According to r2SCAN0, LuNiSi3 (Cmmm) has a ΔHf of -0.68 eV per atom.
According to HSEsol, half-Heusler HfCoSb (No. 216) has a ΔHf of -0.68 eV per atom.
According to r2SCANh, Cs2Hg3I8 (No. 8) has a ΔHf of -0.86 eV per atom.
Experimentally, TiO2 (P42/mnm) has a formation enthalpy of -912 kJ/mol, or -3.15 eV/atom (rutile, 298 K). At the PET-OMat (a learned potential that was trained on PBE), at its own relaxed structure and not DFT's level, rutile TiO2 (P42/mnm) shows a ΔHf of -3.00 eV per atom.